Simulation summary

* MgCdSeS [Cc]: DFT (PBEsol) incompressibility 54 GPa
* Li2Mg [Cmcm, no. 63]: HSE06 hybrid DFT (remark: without LO-TO splitting) maximum zone-center phonon frequency (no LO-TO splitting) 325 cm^-1
* Rb2CaCl2I2 [I4/mmm, no. 139], biaxially strained by -1% in the (001) plane: DD-RSH-CAM theoretical energy band gap 6.86 eV
* Ru4NiRh3P4 [P-43m, no. 215]: WC (remark: doubtful) D(E) averaged from about 0.4 eV below to about 0.4 eV above E_F 0.748 states/eV per atom
* AlInSe2 [P4/mmm]: AM05 average volume per atom 22.4 Å³ per atom
* CdZnSe2 [Pmn2_1, no. 31]: r2SCAN meta-GGA (remark: without LO-TO splitting) maximum zone-center phonon frequency (no LO-TO splitting) 212 cm^-1
* Ca2PdPtH8 [C2/m, no. 12]: DFT (PBEsol) average volume per atom 10.4 Å³ per atom
* CuAl3As2S2 [P-4m2]: MACE-MPA-0 (machine-learned potential) C44 43.54 GPa, polycrystalline Poisson's ratio ν (Hill average) 0.322, polycrystalline longitudinal sound velocity 5.781 km s⁻¹, speed of sound (shear waves, polycrystal) 2.965 km s⁻¹, elastic Debye temperature θ_D 357.8 K
* Rb2HgGeSe4 [I-42m, no. 121]: HSE06 hybrid DFT average volume per atom 30.8 Å³ per atom
* MoRuHg [I4mm, no. 107]: DFT (PBEsol) elastic Debye temperature θ_D 318.4 K
* WMo2O8 [P-3m1, no. 164], biaxially strained by +1.5% in the (0001) plane: r²SCAN+rVV10 lattice parameter a 5.721 Å, c-axis length 5.806 Å, ρ 5.082 g cm⁻³, ⟨d_NN⟩ 1.790 Å, shortest bond length from O to its first coordination sphere 1.708 Å, longest O bond length in the first coordination shell 1.933 Å
* Be2AuGaSe4 [I-42m, no. 121]: revTPSS average volume per atom 20.6 Å³ per atom
* Sb2Te [P4/nmm, no. 129]: r²SCAN+D3(BJ) D(E) averaged from about 0.2 eV below to about 0.2 eV above E_F 0.403 states/eV per atom
* Al4P3As [R3m, no. 160], at 2 gigapascals: PET-OMAD-S+D3(BJ) (machine-learned potential) average volume per atom 20.0 Å³ per atom
* Ca2AuO2Br [R-3m, no. 166]: HSE06 hybrid DFT elastic Debye temperature θ_D 260.3 K
* calcium metaphosphate [C2/m, no. 12]: DFT (PBEsol) average of the 5 shortest interatomic distances from the P site 1.694 Å